{"compound": "Rb2TeBrCl5", "space_group": "Cm, monoclinic", "method": "DFT-r2SCAN", "mean nearest-neighbour (NN) separation for bromine [Å]": 2.703, "mean nearest-neighbour (NN) separation for chlorine [Å]": 2.554}